Compound	Symmetry	System	Method	Remark	Result
trigonal Se$_4$Ta$_2$Te$_2$W	#156	I atom occupying a Se lattice site (site 2 of 4), on 1 of 16 sublattice sites	r2SCAN+SOC	doubtful: the cells may differ in a second way, such as a distortion that only some of them made, so their differences needn't come from the stated change	DOS within ~0.4 eV of E$_F$ 0.365 states/eV per atom
trigonal SSe$_7$Ta$_2$W$_2$	#156	neutral vacancy on the Ta sublattice (site 2 of 2), 48-site supercell	optB88-vdW	-	DOS within ~0.4 eV of E$_F$ 0.324 states/eV per atom
zinc-blende Si$_{0.5}$Ge$_{0.5}$	-	Nb atom occupying a Si lattice site, on 1 of 27 sublattice sites	r2SCAN meta-GGA	doubtful	substitution energy E$_{sub}$ 2.75 eV
orthorhombic AuHfIn	#63	(001)-oriented surface, 8.4 Å thin film	HSE06 hybrid DFT	-	DOS within ~0.2 eV of E$_F$ 0.311 states/eV per atom
YCuSTe	P21/c	(010) surface, 11.0 Å film	GGA-PBEsol	-	ionization energy 5.16 eV
tetragonal Al$_2$Co$_2$HfIr$_2$Mn	#115	-	r2SCAN meta-GGA	-	DOS within ~0.4 eV of E$_F$ 0.235 states/eV per atom; spin polarization around the Fermi energy 51.00 %; maximum site-projected spin moment 3.410 μ_B
LaCo3Ga2	P6/mmm	In substituting for Ga, 1 in 12	r2SCAN meta-GGA	-	substitution energy E$_{sub}$ 0.85 eV
monoclinic BeLiN	#14	As atom occupying a N lattice site, on 1 of 16 sublattice sites	HISS	-	computed largest energy gap near the Fermi level 3.795 eV; computed electronic gap between occupied and empty levels 3.795 eV